{"formula": "gas-phase oxidative addition Ru(PhEt) + H2O → RuH(PhEt)(OH)", "case": "PhEt: ethylbenzene", "xc": "transition-state theory with Eckart tunneling on ωB97M-V//ωB97X-D3(BJ) (ωB97X-V for some structures)", "remark": "this method missed its lab check on rates; needs a change of spin, so may be far slower; may be far slower at low pressure", "singlet-channel log₁₀[k∞(100 °C)/(cm³ molecule⁻¹ s⁻¹)]": -18.2, "singlet-channel log₁₀[k∞(200 °C)/(cm³ molecule⁻¹ s⁻¹)]": -17.3, "singlet-channel log₁₀[k∞(300 °C)/(cm³ molecule⁻¹ s⁻¹)]": -16.7, "singlet-channel log₁₀[k∞(400 °C)/(cm³ molecule⁻¹ s⁻¹)]": -16.3}
{"formula": "the gas-phase dissociative electron attachment e⁻ + WSF → WS + F⁻", "xc": "B2GP-PLYP-D3(BJ)//ωB97X-D3(BJ)", "remark": "not checked against measurements; a ground state's spin is unsure; spin-contaminated", "thermochemical threshold at 0 K [eV]": 2.60}
{"formula": "dissociation of adsorbed N2H4 into adsorbed NH2NH and H on F-precovered Ir(111) (7.8 F atoms per nm²)", "case": "supercell area of 1.03 nm²", "xc": "harmonic transition-state theory on rev-vdW-DF2", "remark": "this method missed its lab check on clean surfaces' barriers; the barrier may be too high, as the path starts above the reactants' lowest state", "log10 of the forward rate coefficient in s⁻¹ at 200 °C": -2.5, "log10 of the forward rate coefficient in s⁻¹ at 300 °C": 0.3, "log10 of the forward rate coefficient in s⁻¹ at 400 °C": 2.2, "300 °C reverse rate constant per site at unit coverages, log10(k/s⁻¹)": 3.6}
{"formula": "Mo", "sg": "Im-3m", "case": "in tension along [210], other stresses relaxed", "xc": "r²SCAN", "ε_trans (⊥ load, ⊥ [001]) at ε_axial = +13.4% [%]": -4.9, "ε_trans (⊥ load, ⊥ [001]) at ε_axial = +15% [%]": -5.5, "ε_trans (⊥ load, ⊥ [001]) at ε_axial = +17.5% [%]": -6.9}
{"formula": "gas-phase reaction Al(N(CH3)2)2(CH3O) → AlH(N(CH3)2)2 + HCHO", "xc": "transition-state theory on r²SCAN-D4//PBE0-D3(BJ) with Lindemann falloff", "remark": "the same calculation in ωB97M-V missed its lab check on main-group rates; the saddle lies below the separated products", "lg(k/s⁻¹) at 300 °C in 100 Pa of N2": -5.5}
{"formula": "elementary step CH3NH2* + * → CH2NH2* + H* on θ-CuAl2(001) with Al termination", "xc": "RPBE//rev-vdW-DF2", "activation energy from the adsorbed reactant [eV]": 1.69, "apparent activation energy relative to the gas-phase reactant [eV]": 1.05}
{"formula": "glassy InGaZnO4", "case": "O atom (bonded to 1 In, 1 Ga and 1 Zn; 2.95 Å from the defect) at an O vacancy holding one H (charge +1; as H on metal; the missing O was bonded to 1 In, 1 Ga and 2 Zn; nearest metals Ga at 1.9 Å, Zn at 2.3 Å, Zn at 2.4 Å, In at 2.5 Å and Zn at 3.2 Å)", "xc": "r²SCAN", "remark": "such values missed their lab check; a learned potential made the glass", "¹⁷O quadrupolar coupling constant C_Q [MHz]": 5.46, "EFG tensor asymmetry": 0.24}
{"formula": "HexSH adsorbed on amorphous SiO2 with 4.1 OH per nm²", "case": "coverage 0.69 per nm², intact", "xc": "r²SCAN+rVV10", "remark": "one small patch, and a learned potential made the glass; the surface is metastable, as it has a lower form", "Bader charge on the adsorbate (net, positive for electron loss) [e]": 0.10, "adsorption-induced vacuum level shift [eV]": 0.15}
{"formula": "otherwise Cl-passivated Si(001)-(2 × 1) surface", "case": "reaction SiH2Br2(g) → SiH2Br* + Br* (dissociative adsorption) at the two atoms of one dimer (bare Si and bare Si), cell area 2.36 nm²", "xc": "r²SCAN+rVV10", "remark": "so low a frequency is only rough", "lower limit on νi of the TS imaginary mode [cm^-1]": 71}
{"formula": "gas-phase reaction GeCl3(NiPr2) → GeCl3 + NiPr2", "xc": "a collision-limit estimate on ωB97M(2)//PBE0-D3(BJ)", "remark": "not checked against measurements", "common logarithm of an upper bound on the high-pressure-limit rate constant in s⁻¹ at 200 °C": -13.7, "common logarithm of an upper bound on the high-pressure-limit rate constant in s⁻¹ at 300 °C": -7.8, "common logarithm of an upper bound on the high-pressure-limit rate constant in s⁻¹ at 400 °C": -3.7}
{"formula": "an O vacancy near the interface of amorphous HfO2 on amorphous In3GaZn2O8", "case": "6.0 Å into the amorphous HfO2 from interface 2, total charge +2, reaction: H in the O vacancy + H on a nearby anion → the vacancy + H2", "xc": "r²SCAN + transition-state theory with a kT/h prefactor", "remark": "one path at one site in one model; not checked against measurements", "log10 of the ZPE-corrected forward rate constant in s⁻¹ at 125 °C": -7.8, "log10 of the ZPE-corrected forward rate constant in s⁻¹ at 400 °C": 0.9, "log10 k_−1 (k_−1 in s⁻¹, reverse step, ZPE-corrected) at 125 °C": 7.5, "log10 k_−1 (k_−1 in s⁻¹, reverse step, ZPE-corrected) at 400 °C": 10.0}
{"formula": "4H-SiC", "sg": "P6_3mc, no. 186", "case": "F_i–P_C center, 4H phase, q = 0, C lattice site with 4 C–Si distances of 1.88–1.90 Å", "xc": "r²SCAN", "net Bader charge of one silicon atom located 1.8 Å from the centre of the defect [e]": 2.69, "Si Bader charge (mean of 2 atoms, 2.2 Å from defect centre) [e]": 2.66, "C Bader charge (mean of 4 atoms, 2.6 Å from defect centre) [e]": -2.68, "Si Bader charge (mean of 2 atoms, 2.7 Å from defect centre) [e]": 2.76, "net Bader charge of one silicon atom located 3.0 Å from the centre of the defect [e]": 2.71, "net Bader charge of one silicon atom located 3.2 Å from the centre of the defect [e]": 2.68}
{"formula": "InP (F-43m) with Si on 6.25% of the P sites (1.2×10²¹ cm⁻³)", "case": "periodic array of neutral dopants, at the undoped r2SCAN+rVV10 lattice, no spin-orbit coupling", "xc": "LAK on r²SCAN geometries", "remark": "not checked against measurements", "spectral weight of the band crossing EF after unfolding [%]": 65, "site-projected band weight on Si (Fermi surface) [%]": 12, "projection of the pristine host band onto the atom the dopant replaces, at the Fermi surface [%]": 4.6}
{"formula": "initially bare TiN(100), after replacing 2.8 N per nm² by 2 O each", "case": "removal of one surface atom as NO(g), 0.71 nm² supercell", "xc": "RPBE//r²SCAN+rVV10", "remark": "not checked against measurements; a rebuilt layer, which a real surface needn't reach; an upper bound", "energy cost of removal at the easiest site found, with any ligands abstracted from the surface [eV]": 6.83}
{"formula": "a-In–Ga–Zn–O with cation ratio In:Ga:Zn = 1:1:4", "case": "Zn atom (bonded to 4 O; 3.91 Å from the defect) at an O vacancy holding one H (charge -1; as H on metal; the missing O was bonded to 4 Zn; nearest metals Zn at 1.1 Å, Zn at 1.6 Å, Zn at 2.2 Å, Zn at 3.2 Å and Zn at 3.3 Å)", "xc": "LAK on r²SCAN geometries", "remark": "such values missed their lab check; a learned potential made the glass; metals trap two of the electrons, and in HSE06 such forms are almost never as stable as charge +1; includes a lasting rearrangement of the glass; the sign means little, as η is near 1", "electric quadrupole interaction constant C_Q(⁶⁷Zn) [MHz]": -29.9}
{"formula": "V_O filled by one H in amorphous In-Ga-O, In:Ga = 1:1", "case": "EF − E_CBM = 0, vs. ½O2 and ½H2", "xc": "HISS", "remark": "a learned potential made the glass; not checked against measurements; some of its traps are shallow in r2SCAN, and may ionise in a larger cell", "site-to-site standard deviation of the formation energy in charge state -1 [eV]": 0.55}
{"formula": "gas-phase dissociative electron attachment e⁻ + AlMe2(nBu) → AlMe2 + nBu⁻", "xc": "CCSD(T)//ωB97X-D3(BJ)", "remark": "not checked against measurements", "thermochemical threshold at 0 K [eV]": 3.36}
{"formula": "wurtzite CoO(0001) with 5.7 bridging OH per nm² (a model of native cobalt oxide)", "case": "H2 adsorbed on a full inhibitor layer of aniline (bound by aniline + OH* → C6H6N* + H2O; 3.6 per nm²), surface cell area 1.40 nm²", "xc": "rev-vdW-DF2//r²SCAN+rVV10", "remark": "r2SCAN+rVV10 missed its lab check on layers' densities and losses; includes a rearrangement of the surface; the reference surface relaxed to a lower form; this method nearly closes the oxide's gap", "molecular ΔE_ads (negative for binding) [eV]": -0.20}
{"formula": "Si2N2O with an amorphous structure", "case": "reaction Si-O + NH3 → Si-NH2 + H-O of one molecule with one Si-O bond, scission of a representative 1.61 Å bond, with 1 O and 3 N around the attacked silicon and 2 Si subtending 163° at the leaving oxygen", "xc": "r²SCAN+rVV10", "remark": "barely checked against measurements; a learned potential made the glass; other bonds change too; probably about 0.2 eV too low, to judge by coupled cluster on molecules; the highest of 2 saddles; includes the molecule's move from another atom, where it may react more easily; a higher saddle may lie on the way", "activation energy relative to the molecule's lowest-energy state next to the bond [eV]": 3.64}
{"formula": "hydroxylated monoclinic HfO2 (-111) facet with 2.3 terminal OH and 2.3 μ-OH groups per nm²", "case": "C atom (in C13H17HfO; bonded to 3 H and C; one of 2 alike) of the adsorbed product of the step O-H* + Hf(MeCp)2Me(OMe) → O-Hf(MeCp)2(OMe)* + CH4, adsorption density 0.76 nm⁻²", "xc": "r²SCAN+rVV10", "remark": "the product may have lower forms", "C–H bond length [angstrom]": 1.09, "length of the C–C bond [angstrom]": 1.49, "height relative to the topmost heavy atom of the surface before adsorption [angstrom]": 2.6}
{"formula": "SiO2/GaN(1-100)", "case": "Si atom (bonded to 3 O at 1.59 to 1.63 Å and 1 N at 1.77 Å; 0.8 Å into the amorphous SiO2 from the interface) in a stack", "xc": "PBEsol ΔSCF on HSE06 geometries", "remark": "atoms' shifts narrowly missed their lab check; one small model of the interface; the frozen core made Si's shifts 12% too large in test molecules", "Si 2p XPS peak shift towards higher binding energy from the average position inside the amorphous SiO2 [eV]": -0.68, "Si 2p binding energy shift without final-state screening, measured from the average line inside the amorphous SiO2 [eV]": -0.11, "ΔBE(Si 2p) from final-state screening (vs. a-SiO2 interior average) [eV]": -0.57}
{"formula": "gas-phase ligand-exchange reaction ScCl3 + SiH2Cl2 → ScHCl2 + SiHCl3", "xc": "PW6B95-D3(BJ)//ωB97X-D3(BJ)", "remark": "not checked against measurements", "TS enthalpy at 298 K relative to separated reactants (singlet pathway, step 1 of 2) [kJ/mol]": 36.1}
{"formula": "surface reaction CNH2_ads → CNH_ads + H_ads on single-crystal Ru(10-11)", "xc": "r²SCAN+rVV10//rev-vdW-DF2", "remark": "the same calculation in rev-vdW-DF2 missed its lab check", "activation energy from the adsorbed reactant [eV]": 1.27}
{"formula": "aqueous Sc(OH)F(H2O)-OSc(OH)2(H2O) + OH⁻ reaction (Sc–O cleavage, Sc2O3 cluster model)", "case": "reactants plus 3 explicit H2O, etchant conc. 1 M, hydrolysis route", "xc": "LC-ωPBE-D3(BJ)/SMD//B3LYP-D4", "remark": "this method missed its lab check; the metal has fewer neighbors than in many solids, so may react far more easily than its film; the metal may hold too few waters; ωB97M-V's barriers on metals are below measured ones; forms with a further bridge, which can be much lower, were left out", "largest free energy barrier at 25 °C measured from the reactants or any preceding minimum [kJ/mol]": 44.3, "log₁₀(k_TST/s⁻¹) per bond (25 °C, [etchant] = 1 M)": 5.0}